With r2SCAN+rVV10, we obtain for C4H20B6N2O14 (P-1) an energy separation between the two highest valence bands of 0.00 eV.

With r2SCAN+rVV10, we obtain for C16H12N2S3 (P-1) an energy separation between the two highest valence bands of 0.05 eV.

Calculations on Li5V2N5 (C2/m) with r²SCAN yield an energy separation between the two highest valence bands of 0.17 eV.

Calculations on Dy3GaS6 (Cmc21) with r²SCAN yield an energy separation between the two highest valence bands of 0.02 eV.

With r²SCAN, we obtain for KS2AtO8 (C2/m) an energy separation between the two highest valence bands of 0.50 eV.

With r2SCAN+rVV10, we obtain for In2ZrBr2Cl4 (C2/m) an energy separation between the two highest valence bands of 0.31 eV.

Calculations on SrCd2F6 (P-31m) with r²SCAN yield an energy separation between the two highest valence bands of 0.00 eV.

Calculations on YMgInTe3 (Cmcm) with r2SCAN+rVV10 yield an energy separation between the two highest valence bands of 0.23 eV.

With r²SCAN, we obtain for Al2(B3O7)(OH) (Pnma) an energy separation between the two highest valence bands of 0.00 eV.

Calculations on KLi2AcSb2 (P-3m1) with r2SCAN+rVV10 yield an energy separation between the two highest valence bands of 0.00 eV.

With r²SCAN, we obtain for GaSbO4 (Cmmm) an energy separation between the two highest valence bands of 0.60 eV.

Calculations on KBi2SbO6 (R3) with r²SCAN yield an energy separation between the two highest valence bands of 0.87 eV.

Calculations on CdTeF6 (R-3) with r²SCAN yield an energy separation between the two highest valence bands of 2.61 eV.

With r²SCAN, we obtain for Ba2MgPoO6 (Fm-3m) an energy separation between the two highest valence bands of 0.00 eV.

Calculations on FrIn(SO4)2 (C2/m) with r²SCAN yield an energy separation between the two highest valence bands of 0.10 eV.

With r²SCAN, we obtain for CaO2 (C2/c) an energy separation between the two highest valence bands of 0.51 eV.

With r²SCAN, we obtain for Cr2ZrO8 (Pmn21) an energy separation between the two highest valence bands of 0.00 eV.

Calculations on Tb3YN4 (Cmmm) with r²SCAN yield an energy separation between the two highest valence bands of 0.00 eV.

With r2SCAN+rVV10, we obtain for K2SrGeCl6 (R3) an energy separation between the two highest valence bands of 1.28 eV.

With r²SCAN, we obtain for AgMg2InS4 (Cm) an energy separation between the two highest valence bands of 0.32 eV.

Calculations on Li3PaSn2Te6 (C2/m) with r2SCAN+rVV10 yield an energy separation between the two highest valence bands of 0.38 eV.

Calculations on RbCuH2F8 (C2/m) with r²SCAN yield an energy separation between the two highest valence bands of 0.04 eV.

Calculations on double perovskite Ca2GaTaO6 with r²SCAN yield an energy separation between the two highest valence bands of 0.00 eV.

With r²SCAN, we obtain for CaTi(BO3)2 (R-3) an energy separation between the two highest valence bands of 0.29 eV.

With r²SCAN, we obtain for ZnPtF6 (R-3) an energy separation between the two highest valence bands of 0.15 eV.

Calculations on CaTiO3 (R-3) with r²SCAN yield an energy separation between the two highest valence bands of 0.03 eV.

Calculations on PdPtS2 (Pmna) with r²SCAN yield an energy separation between the two highest valence bands of 0.03 eV.

Calculations on KAu3SeS (P3m1) with r2SCAN+rVV10 yield an energy separation between the two highest valence bands of 0.00 eV.

Calculations on HgGaPaO5 (C2/c) with r²SCAN yield an energy separation between the two highest valence bands of 0.13 eV.

With r²SCAN, we obtain for RbInP2O7 (P2_1/c) an energy separation between the two highest valence bands of 0.00 eV.

Calculations on Ga2SeS2 (I41md) with r2SCAN+rVV10 yield an energy separation between the two highest valence bands of 0.00 eV.

Calculations on Cs2Pb(TeO3)2 (R-3m) with r²SCAN yield an energy separation between the two highest valence bands of 0.72 eV.